Task: estimate the r²SCAN+D3(BJ)-ATM result for neutral interstitial oxygen (O_i) in PtSTe (C2/m, monoclinic) (36-atom supercell, referenced to the pure elements) (remark: doubtful: it includes the strain energy of another functional's geometry).
Answer: ΔE_f -0.76 eV